Compound; Space group; System; lab value; Theory; Remark; Result
germanium monoxide (GeO); Pbcm; -; GeO (amorphous): refractive index = 1.78; r²SCAN and r²SCAN+rVV10; has imaginary modes; "high-frequency dielectric constant ε_∞ 5.62; RI 2.37; birefringence 0.236; sub-bandgap reflectance 0.165; α_el 4.30 Å³ per formula unit; highest polar longitudinal optical phonon frequency 671 cm⁻¹"
B2Ba2ClO6Yb; P21/m; for T = 600 K; -; r2SCAN; -; "median mean free path Λ of thermal energy carriers 8.7 nm; κ-weighted median phonon speed 2.1 km/s; median τ_ph (heat carriers) 3.1 ps"
gallium(II) sulfide (GaS); P-6m2; for T = 300 K; -; r²SCAN+rVV10; -; "median group velocity v_g of the heat carriers in the most thermally resistive direction 1.3 km/s; median lifetime of phonons carrying heat along the worst-conducting direction 67 ps"
NaInSi2O6; C2/c; electrons; -; r²SCAN + spin-orbit coupling; -; "thermoelectric power (TEP) at 300 K with doping of 1e+18 per cubic centimetre -387 uV/K; thermoelectric power (TEP) at 300 K with doping of 1e+19 per cubic centimetre -198 uV/K; thermoelectric power (TEP) at 300 K with doping of 1e+20 per cubic centimetre -61 uV/K"
InO9V3; C2/c; electrons in the conduction band; -; HSE06 + spin-orbit coupling; -; "thermoelectric power (TEP) at 600 K with doping of 1e+18 per cubic centimetre -726 uV/K; thermoelectric power (TEP) at 600 K with doping of 1e+19 per cubic centimetre -528 uV/K; thermoelectric power (TEP) at 600 K with doping of 1e+20 per cubic centimetre -330 uV/K; thermoelectric power (TEP) at 600 K with doping of 1e+21 per cubic centimetre -132 uV/K"
CaLaAsS; R3m; -; -; r²SCAN+rVV10; without LO-TO splitting; highest optical phonon frequency at Γ 222 cm⁻¹
Tl3Ca2USe6; C2/m; -; -; r²SCAN+rVV10; -; "Tl RMS displacement per axis at 0 K 0.045 angstrom; Ca RMS displacement per axis at 0 K 0.053 angstrom; U RMS displacement per axis at 0 K 0.030 angstrom; Se RMS displacement per axis at 0 K 0.045 angstrom"
Ruddlesden–Popper Ba3O7Sn2; -; for T = 300 K; -; r2SCAN; -; "lattice thermal conductivity κ_L in the a direction 6.2 W m⁻¹ K⁻¹; lattice thermal conductivity along [010] 6.2 W m⁻¹ K⁻¹; c-axis lattice thermal conductivity 3.4 W m⁻¹ K⁻¹"
Mg2ZnO3; Cc; -; -; r2SCAN; -; "maximum phonon wavenumber 680 cm⁻¹; zone-center wavenumber ν_LO of the highest longitudinal mode 680 cm⁻¹; mean phonon frequency 378 cm⁻¹; Debye temperature θ_D from the average phonon frequency 725 K; largest gap in the phonon spectrum 0 cm⁻¹; vibrational energy at 0 K 70.3 meV atom⁻¹"
calcite-type indium borate; -; for T = 600 K; -; r2SCAN; -; "lattice contribution to the thermal conductivity 7.7 W m⁻¹ K⁻¹; phonon thermal conductivity of the isotopically pure crystal 7.9 W m⁻¹ K⁻¹; polycrystalline lattice thermal conductivity (100 nm grain size) 5.6 W m⁻¹ K⁻¹; lattice contribution to the thermal diffusivity 2.3 mm²/s; C_V per unit volume 3.35 MJ/(m³ K); specific-heat-weighted anharmonic phonon linewidth in percent of frequency 2.3"
AlCo2Si2; P-3m1; for T = 600 K; -; r2SCAN; "metallic, and in good metals electrons carry most of the heat; by r2SCAN, their part is 87 W/(m K) at 300 K; the lattice part leaves out scattering by electrons, so may be too high"; "lattice contribution to the thermal conductivity 6.8 W m⁻¹ K⁻¹; phonon thermal conductivity of the isotopically pure crystal 6.8 W m⁻¹ K⁻¹; polycrystalline lattice thermal conductivity (100 nm grain size) 5.4 W m⁻¹ K⁻¹; lattice contribution to the thermal diffusivity 2.1 mm²/s; C_V per unit volume 3.30 MJ/(m³ K); specific-heat-weighted anharmonic phonon linewidth in percent of frequency 2.4"
LaNi2ScSi2; P-3m1; -; -; r2SCAN; -; "temperature coefficient of resistivity at 300 K 0.36 % per K; volume resistivity at 77 K 5.1 μΩ-cm; electrical resistivity ρ at 300 K of a 8 nm wire oriented along the most favourable of the three axes 45 μΩ-cm; current-weighted electron mean free path at 300 K 6.0 nm; Drude relaxation time at 300 K 10 fs; electron thermal conductivity k_e at 300 K (WF law) 23 W m⁻¹ K⁻¹"
Ir2La; Fd-3m; -; -; PBEsol + spin-orbit coupling; -; "plasma frequency 2.3 eV; Fermi-surface rms of the electron group velocity 0.24 ×10⁶ m/s; density of states at the Fermi level for both spins 0.61 per eV per atom; electron–phonon coupling constant λ 0.47; λ_tr 0.51; median phonon energy weighted by α_tr²F(ω)/ω 10 meV"
AlCuSe4Sn; I-4; -; -; r²SCAN + spin-orbit coupling; The undoped crystal's own electrons and holes change the coefficient by 10 μV/K or more up to 10¹⁸ per cm³ at 900 K, and the second set's often at heavier doping and lower temperature too. Those values hang on the gap, and on giving electrons and holes the same relaxation time. r2SCAN usually makes a gap too narrow. HSE06 gives these bands a gap of 1.52 eV; "intrinsic carrier density at 600 K 6.9e+15 per cm³; intrinsic carrier density at 900 K 3.8e+17 per cm³"
Sr4BiSbO; I4mm; at 300 K; -; r²SCAN+rVV10; -; "median group velocity of heat-carrying phonons along the direction of highest thermal conductivity 1.6 km/s; median phonon scattering time for heat-carrying modes in the direction of best heat conduction 11 ps"
europium iron arsenide (EuFe2As2); I4/mmm; -; -; r2SCAN; -; "Eu RMS displacement per axis at 0 K 0.041 angstrom; Fe RMS displacement per axis at 0 K 0.045 angstrom; As RMS displacement per axis at 0 K 0.043 angstrom"